Computed values

At the MS1 level, In2H2I3Br (Fmm2) shows a volume of 34.3 Å³ per atom.
According to HSE06 hybrid DFT, ordered Sn0.875Ge0.125 (Cm) has a volume of 33.5 Å³ per atom.
At the OFR2 level, NaGaH (R-3m) shows a volume of 16.5 Å³ per atom.
According to DFT (PBEsol), ordered Ga2Se1.5S0.5Te (Cm) has a volume of 27.4 Å³ per atom.
At the r2SCAN meta-GGA level, TiFeCoAl (F-43m) shows a volume of 11.9 Å³ per atom.
At the r2SCAN meta-GGA level, ordered ZnS0.5Te0.5 (P3m1) (+1.5% strain applied along the [0001] axis) shows a volume of 24.1 Å³ per atom.
At the DFT (PBEsol) level, Ba2NiGe (Cm) shows a volume of 34.2 Å³ per atom.
According to r2SCAN+rVV10, Hf3TiRh4As4 (P-43m) has a volume of 17.8 Å³ per atom.